Calculations on a 2D form of ordered PbS0.5Te0.5 with GLLB-SC yield a CBM effective mass of 0.28 m₀.